Calculated properties

gaseous IrO(EtCp)(CO) by PW6B95-D3(BJ)//ωB97X-D3(BJ) (remark: strong spin-orbit coupling is left out) → ΔEST (triplet minus singlet) 34.0 kJ mol⁻¹
gaseous Ru((CH3)3CNH)Cl3 by PBE0-D3(BJ)//ωB97X-D3(BJ) → ΔEST (triplet minus singlet) 25.2 kJ mol⁻¹
gaseous Rh(CH3O)3 by ωB97M-V//ωB97X-D3(BJ) → ΔEST (triplet minus singlet) 30.8 kJ mol⁻¹